{"compound": "aqueous-phase [Cu(C3H4N2)2]+", "system": "linear, singlet, ligand bound by 2 ring N, protonated at ring N ×2; ligand, in any protonation state: pyrazole", "method": "ωB97M-V/SMD//B3LYP-D4 with 12 explicit outer waters", "Σq_IAO(outer H2O) [e]": 0.13}
{"compound": "[TiOCl4(H2O)]²⁻ dianion in the aqueous phase", "system": "octahedral, spin multiplicity 1", "method": "ωB97M-V/SMD//B3LYP-D4 with 12 explicit outer waters", "Σq_IAO(outer H2O) [e]": -0.28}
{"compound": "aqueous-phase [Si(C7H4O3)(OH)3]−", "system": "trigonal bipyramidal, singlet, ligand bound by 1 carboxyl O and 1 phenolic O; ligand, in any protonation state: salicylate", "method": "ωB97M-V/SMD//B3LYP-D4 with 12 explicit outer waters", "Σq_IAO(outer H2O) [e]": -0.21}
{"compound": "aqueous-phase [Ga(C4H5NO4)(H2O)3]+", "system": "octahedral, singlet, ligand bound by 1 amine N and 2 carboxyl O; ligand, in any protonation state: L-aspartate", "method": "ωB97M-V/SMD//B3LYP-D4 with 12 explicit outer waters", "Σq_IAO(outer H2O) [e]": 0.41}
{"compound": "aqueous-phase [Ag(C2H8N2)(H2O)2]+", "system": "roughly tetrahedral, singlet, ligand bound by 2 amine N; ligand, in any protonation state: ethylenediamine", "method": "ωB97M-V/SMD//B3LYP-D4 with 12 explicit outer waters", "Σq_IAO(outer H2O) [e]": 0.22}
{"compound": "aqueous [CeF2(H2O)6]²⁺", "system": "dodecahedral, singlet", "method": "ωB97M-V/SMD//B3LYP-D4 with 12 explicit outer waters", "Σq_IAO(outer H2O) [e]": 0.63}
{"compound": "aqueous [Cu(C2H8N2)(H2O)]⁺", "system": "trigonal planar, singlet, ligand bound by 2 amine N; ligand, in any protonation state: ethylenediamine", "method": "ωB97M-V/SMD//B3LYP-D4 with 12 explicit outer waters", "Σq_IAO(outer H2O) [e]": 0.21}
{"compound": "aqueous [Cu(C5H7NO4)(H2O)]⁻", "system": "T-shaped, singlet, ligand bound by 1 amine N and 1 carboxyl O; ligand, in any protonation state: L-glutamate", "method": "ωB97M-V/SMD//B3LYP-D4 with 12 explicit outer waters", "Σq_IAO(outer H2O) [e]": -0.41}
{"compound": "[Ga(CHN4)(H2O)5]²⁺ in aqueous solution", "system": "octahedral, singlet, ligand bound by 1 ring N; ligand, in any protonation state: tetrazolate", "method": "ωB97M-V/SMD//B3LYP-D4 with 12 explicit outer waters", "Σq_IAO(outer H2O) [e]": 0.79}
{"compound": "aqueous [Cu(C2O4)(H2O)]⁻", "system": "T-shaped, singlet, ligand bound by 2 carboxyl O; ligand, in any protonation state: oxalate", "method": "ωB97M-V/SMD//B3LYP-D4 with 12 explicit outer waters", "Σq_IAO(outer H2O) [e]": -0.20}
{"compound": "[Sc(C5H7O2)(H2O)5]²⁺ in aqueous solution", "system": "capped trigonal prismatic, singlet, ligand bound by 2 carbonyl O; ligand, in any protonation state: acetylacetonate", "method": "ωB97M-V/SMD//B3LYP-D4 with 12 explicit outer waters", "Σq_IAO(outer H2O) [e]": 0.55}
{"compound": "aqueous-phase [Cd(HO2)3(H2O)2]−", "system": "trigonal bipyramidal, singlet, ligand bound by 3 O, protonated at O ×3; ligand, in any protonation state: peroxide", "method": "ωB97M-V/SMD//B3LYP-D4 with 12 explicit outer waters", "Σq_IAO(outer H2O) [e]": -0.35}
{"compound": "aqueous [Fe(C5H7O2)(OH)(H2O)3]⁺", "system": "octahedral, sextet, ligand bound by 2 carbonyl O; ligand, in any protonation state: acetylacetonate", "method": "ωB97M-V/SMD//B3LYP-D4 with 12 explicit outer waters", "Σq_IAO(outer H2O) [e]": 0.33}
{"compound": "aqueous [Au(S2O3)(H2O)]⁻", "system": "linear, singlet, ligand bound by 1 S; ligand, in any protonation state: thiosulfate", "method": "ωB97M-V/SMD//B3LYP-D4 with 12 explicit outer waters", "Σq_IAO(outer H2O) [e]": -0.19}
{"compound": "aqueous [WO(H2PO4)2(OH)2(H2O)]", "system": "octahedral, singlet, ligand bound by 2 phosphoryl O, protonated at phosphoryl O ×4; ligand, in any protonation state: phosphate", "method": "ωB97M-V/SMD//B3LYP-D4 with 12 explicit outer waters", "Σq_IAO(outer H2O) [e]": 0.38}
{"compound": "aqueous [VF2(OH)(H2O)3]⁺", "system": "octahedral, doublet", "method": "ωB97M-V/SMD//B3LYP-D4 with 12 explicit outer waters", "Σq_IAO(outer H2O) [e]": 0.62}